| compound | symmetry | method | cell volume per atom [Å^3/atom] |
|---|---|---|---|
| AlSiP | No. 160 | MACE-MPA-0 (machine-learned potential) | 20.8 |